Computed values

Task: estimate the r2SCAN+rVV10 result for manganese titanium telluride (Mn2TiTe6) (space group C2/m).
Answer: K0 29 GPa

Task: estimate the DFT-r2SCAN result for magnesium cobalt chromium sulfide (MgCoCrS4) (space group Imma).
Answer: K0 95 GPa

Task: estimate the DFT-r2SCAN result for filled skutterudite CaRu4Sb12.
Answer: K0 101 GPa

Q: What does DFT-r2SCAN give for intermetallic EuPd (space group Cmcm)?
A: The K0 is 55 GPa.

Task: estimate the DFT-r2SCAN result for ordered Hf0.5Zr4.5In (space group P4/mmm).
Answer: K0 98 GPa

Q: What does r2SCAN+rVV10 give for C8H20S2Si2 (space group P-1)?
A: The K0 is 9 GPa.

Q: What does DFT-r2SCAN give for intermetallic Mg4RhAg2 (space group R-3m)?
A: The K0 is 68 GPa.

Q: What does DFT-r2SCAN give for calcium beryllium arsenide (CaBe2As2) (space group P-3m1)?
A: The K0 is 75 GPa.